Simulation summary

rutile GeO2 in P42/mnm, Cd on Ge's site, charge -1, spin 1/2, about D2h symmetry, nucleus: Ge with 6 O at 1.87 to 1.91 Å, 5.76 Å from the atom with the most spin, mean of 2 alike by DD-PBE0 on HSE06 geometries (remark: the sign means little, as η is near 1) → ⁷³Ge NQCC (eQV_zz/h) -19.6 MHz